Simulation summary

r2SCAN+U+rVV10 predicts that CuGa2Si4O12 [P21] (remark: the magnetic order is undecided) has a largest local moment of 0.70 μB, a μ_0M_s of 0.05 T and an energy gain of the FM state over the most stable alternative spin configuration of 0.0 meV per magnetic atom.
r2SCAN gives Mg4Hf12N16H [Cm, no. 8] (no spin) a crystallographic density D_x of 11.21 g/cm^3, an E_coh per atom of 6.61 eV/atom and a DOS(E_F) of 0.166 per eV per atom.
r2SCAN gives KAgMgSnO4 [P21/m, no. 11] a crystallographic density D_x of 5.50 g/cm^3 and an E_coh per atom of 4.30 eV/atom.
r2SCAN gives the Lu5Co4Ge10(110) surface [P4/mbm, no. 127] (no spin) a surface energy of 1.42 J/m2.
PBEsol gives Ta6B4C5 [C2/m, no. 12] a net magnetic moment μ of 0.00 Bohr magnetons per atom.
HSE06, as a correction to r2SCAN+rVV10 gives the Sb3AsO6(110) surface [P-1, no. 2] (against: water) an ionization energy (HSE06) of 5.68 eV and an electron affinity (EA) from the HSE06 hybrid functional of 2.48 eV.
r2SCAN gives CsSc3O5 [Pmmm, no. 47] a bulk modulus of 89 GPa.
PBEsol predicts that TiCoSi [Pnma] has a crystallographic density D_x of 5.91 g/cm^3, an E_hull (compound itself excluded from the hull) of -73 meV/atom and a DOS(E_F) of 0.88 per eV per atom.
r2SCAN gives BaOs2P2 [I4/mmm, no. 139] an E_f of -0.81 eV/atom.
r2SCAN gives TiTaAl6 [P4/mmm, no. 123] a net magnetic moment μ of 0.00 Bohr magnetons per atom.
HSE06 gives AgPaO3 [Pnma, no. 62] a net magnetic moment μ of 0.00 Bohr magnetons per atom.
r2SCAN+rVV10 predicts that the TlSbO3(111) surface [Fd-3m, no. 227] has a surface energy of 1.10 J/m2.
r2SCAN+rVV10 predicts that SeO2 [Ama2, no. 40] has a bulk modulus of 32 GPa.
r2SCAN+rVV10 predicts that NaLi2Mg6Ga3Te12 [Pmn21, no. 31] has a net magnetic moment μ of 0.00 Bohr magnetons per atom.
r2SCAN gives the (331) surface of MnFeCo2 [Fm-3m] a surface energy of 2.75 J/m2.
HSE06 gives Ca5Mn11BeZnP12 [P1, no. 1] a calculated energy band gap of 1.35 eV.
r2SCAN gives the (001) surface of Ca5CdWO6F6 [P1] a surface energy of 0.79 J/m2.
r2SCAN predicts that the RaCu2ThS4(001) surface [P21, no. 4] has a surface energy of 0.45 J/m2.
r2SCAN+rVV10 gives MgZn2As2 [P-3m1] a net magnetic moment μ of 0.00 Bohr magnetons per atom.
r2SCAN predicts that Ti3VC4 [Cmmm, no. 65] has a calculated energy band gap of 0.00 eV.
r2SCAN gives the Y5Pt2In4(120) surface [Pbam, no. 55] a surface energy of 1.23 J/m2.
r2SCAN predicts that the LiMgAl2(213) surface [I4/mmm, no. 139] has a work function φ of 3.73 eV.
HSE06 gives In2Si2O7 [P21/c, no. 14] a net magnetic moment μ of 0.00 Bohr magnetons per atom.
r2SCAN+U gives Ca3MoO6 [R3, no. 146] an average volume per atom of 13.3 A^3/atom.
r2SCAN gives LaAlSi [I41md, no. 109] a shear modulus G of 59 GPa and a Young's modulus of 142 GPa.
r2SCAN+rVV10 predicts that rhombohedral Bi2Se3 [R-3m] has an elongation of the equilibrium crystal habit of 1, a Wulff shape flatness of 2.92, a relative area of the most exposed facet family in the Wulff construction of 55 %, an area-averaged γ of the equilibrium crystal shape (ECS) of 0.29 J/m2, an E_form (5 nm NP) of -0.355 eV/atom and a Wulff crystal sphericity of 0.77.
r2SCAN+rVV10 gives YTiSb [P4/nmm, no. 129] an E_f of -0.90 eV/atom.
HSE06 predicts that Mg2TeO5 [Cmcm, no. 63] has an E_f of -1.94 eV/atom.
r2SCAN predicts that NaFe4Ge2 [P42/mnm, no. 136] (remark: the magnetic order is undecided) has a largest local moment of 2.76 μB, a μ_0M_s of 0.00 T, an absolute DOS spin polarization at E_F of 0.00 % and an energy gain of the FM state over the most stable alternative spin configuration of -4 meV per magnetic atom.
HSE06 predicts that LaGeSbO6 [P312, no. 149] has a calculated energy band gap of 5.61 eV.
r2SCAN gives Mn5NiPd20I2 [P4mm, no. 99] (remark: the magnetic order is undecided) a largest local moment of 4.21 μB, a μ_0M_s of 0.20 T, an absolute DOS spin polarization at E_F of 26 % and an energy gain of the FM state over the most stable alternative spin configuration of -27 meV per magnetic atom.
r2SCAN+rVV10 gives Ba2BiGaO6 [Fm-3m, no. 225] a bulk modulus of 143 GPa.